We ran r2SCAN meta-GGA on Mg6RhCu2 in P-3m1 and found that its permittivity at 633 nm (ε1) is -17 and its permittivity at 633 nm (ε2) is 21.
When Ba4AgAuO in Cmcm is calculated with r2SCAN meta-GGA, the wavelength (dip in reflectance) is 460 nm and the reflectance (dip in reflectance) is 21 %.
We ran r2SCAN meta-GGA on CaMnRhAs2 in I-4m2 and found that its field gradient Vzz (Ca) is -0.37 ×10²¹ V/m², its field gradient's asymmetry (Ca) is 0.03, its quadrupole coupling size (Ca) is 0.369 MHz, its highest NQR line (Ca) is 0.079 MHz, its field gradient Vzz (Mn) is 1.48 ×10²¹ V/m² and its field gradient's asymmetry (Mn) is 0.24.
We ran r2SCAN meta-GGA on Nb2PdPt9 in P4/mmm and found that its reflectance (450 nm) is 61 %, its reflectance (550 nm) is 63 %, its reflectance (633 nm) is 65 % and its reflectance (650 nm) is 65 %.